[PBEsol] CoPtAl2 in P4/mmm (remark: doubtful: the cell and its end members may not have kept one structure): energy of mixing from CoAl and PtAl in the Pm-3m structure = 7.258 meV/atom